First-principles data

| Compound | Symmetry | System | Functional | Result |
|---|---|---|---|---|
| orthorhombic GeRhTe | Pbca | (100) slab, 9.5-Å-thick slab | r2SCAN+D3(BJ) | E_surf 1.37 J/m2 |
| Na2TiO3 | - | (001) film, about 8 Å thick, with Li for the outermost Na | HSE06 | calculated band gap E_g 5.26 eV |